Q: What does r2SCAN ΔSCF on r2SCAN+rVV10 geometries give for a surface Mo atom (bonded to 10 Mo, and to N of the adsorbate; 0.1 Å above the adsorbate-free surface's top heavy atom; one of 2 alike) beside intact adsorbed imidazole on bare Mo(110) surface (adsorption density 0.89 nm⁻²) (remark: its lab check passed, but had no case like this)?
A: The Mo 3d5/2 core-level binding energy relative to EF (calibrated against one experimental peak) is 227.83 eV, the XPS chemical shift of Mo 3d5/2 from the substrate component is -0.06 eV, the initial-state part of BE(Mo 3d5/2) − BE(substrate Mo 3d5/2) is 0.05 eV and the final-state (screening) contribution to the Mo 3d5/2 binding energy shift from the substrate line is -0.11 eV.